Within DFT (PBEsol), Ge₃STe₂ in Cm (remark: without LO-TO splitting) is found to have a highest zone-center phonon of 223 cm⁻¹.
Cu2NiO2 in C2/c (spins up-up-down-down) was studied in PBEsol+U, where its largest spin moment on one atom equals 1.611 μB and its energy relative to the parallel start equals 2.427 meV per Ni atom.
YLu₂Sc₃Pd₆ in Immm (+1% uniaxial deformation along [001], cell otherwise fixed) was studied in r2SCAN meta-GGA, where its density of states within about 0.4 eV of the Fermi level equals 0.603 states/eV per atom, its energy relative to the unstrained cell equals 0.960 meV/atom and its uniaxial stress, positive in tension equals 1.554 GPa.
Sr2Pb4I11Br in Pm was studied in rVV10, where its lattice constant a equals 8.050 Å, its lattice constant b equals 4.654 Å, its lattice constant c equals 20.75 Å, its density equals 5.342 g/cm³, its mean distance to the nearest neighbour equals 3.245 Å and its β of the conventional cell equals 97.35 °.
Zn₄SSe₃ in Pmm2 was studied in HSE06 hybrid DFT, where its calculated band gap equals 2.48 eV.
Cd₆TeS₅ in P31m was studied in r2SCAN meta-GGA, where its elastic constant C33 equals 89.67 GPa, its elastic constant C44 equals 13.93 GPa, its Poisson's ratio (Hill average) equals 0.369, its longitudinal speed of sound in a polycrystal equals 3.976 km/s, its transverse speed of sound in a polycrystal equals 1.810 km/s and its elastic Debye temperature equals 202.7 K.
CrIrPd₆ in P4/mmm was studied in r2SCAN meta-GGA (remark: doubtful), where its volume equals 14.8 Å³ per atom.
Within r2SCAN meta-GGA, AlGa3Si4O14 in P1 (remark: doubtful: it includes the strain energy of another functional's geometry) is found to have a formation energy of -2.75 eV per atom.
In₂S₂Te in R3m (-2.25% uniaxial deformation along [0001]) was studied in r2SCAN+D3(BJ), where its calculated band gap equals 0.00 eV.
Hf₂VSi₂Ge in Cmmm was studied in HLE17, where its calculated band gap equals 0.00 eV.
Within r2SCAN meta-GGA, t-HfO₂ ([001]–[110] shear strain: +3%) is found to have an energy relative to the unstrained cell of 0.668 meV/atom and a shear stress of 0.654 GPa.
Within r2SCAN meta-GGA, zeta-Ta₄C₃ is found to have a density of states within about 0.2 eV of the Fermi level of 0.221 states/eV per atom, a shear modulus (Hill average) of 185.7 GPa, a Young's modulus (Hill average) of 462.1 GPa, an elastic constant C11 of 575.3 GPa, an elastic constant C12 of 164.8 GPa and an elastic constant C13 of 171.0 GPa.